compound  space group  system  functional  remark  result  measured
IrRh4  I4/m  (110) surface, 8.5 Å film  PBEsol  -  specific surface energy 3.03 J/m²  -
AlFeRuTa  F-43m  (110)-oriented surface, 8.5 Å film  PBEsol  doubtful  workfunction 4.70 eV  -
SrCoSeO6  P312  (11-20) surface, 9.7 Å film  HISS  doubtful: this k-mesh is coarse for a metal  IP 8.57 eV  -
Ge2Rh4Y  P4_2/mnm  platinum-for-rhodium substitution, 1 in 16  TM  -  density of states within about 0.4 eV of the Fermi energy 0.655 states/eV per atom  -
O2Pb  Pnma  (100)-oriented surface, 16.3 Å film  HSEsol+SOC  -  theoretical energy gap 0.55 eV  bulk O2Pb (β, P42/mnm): optical gap 1.7 eV
Ag2GeMgTe4  I-42m  (100)-oriented surface, 6.3 Å film  HSE06  -  theoretical minimum direct band gap 2.205 eV  -
Br6Cs2Ge  Fm-3m  -  PBEsol  -  lowest ω_opt(Γ) (< 0 if imaginary) 37.97 cm⁻¹  -
CrLaSe3  Pnma  -  r²SCAN  -  largest local magnetic moment (spin contribution) 3.111 μ_B  -